Calculated properties

| Crystal | Space group | Case | Functional | Remark | Result |
|---|---|---|---|---|---|
| YCr2O6 | P-31m | Ni substituting for Cr, 1 in 6 | LDA | doubtful: it includes the strain energy of another functional's geometry | substitution energy E_sub 3.75 eV |
| Co2CdSi | Cmmm | - | r2SCAN | - | compression modulus 174 GPa |
| tetragonal La2NBi | P4/nmm, No. 129 | (100) surface plane, 4.8 Å thick | r2SCAN+SOC | doubtful: it includes the strain energy of another functional's geometry | surface energy per unit area 0.74 J m⁻² |
| monoclinic SiC3O8 | C2, No. 5 | - | r2SCAN | - | me* 0.73 m_0 |